First-principles data

Task: estimate the GGA-PBEsol result for an ordered SnSe₀.₂Te₀.₈(112̄0) slab (R3̄m, rhombohedral) (8.8 Å thick film).
Answer: electron affinity 4.06 eV

Q: What does GGA-PBEsol give for an InAlPSb(112̄0) slab (R3m, rhombohedral) (8.4 Å thick film)?
A: The electron affinity is 4.10 eV.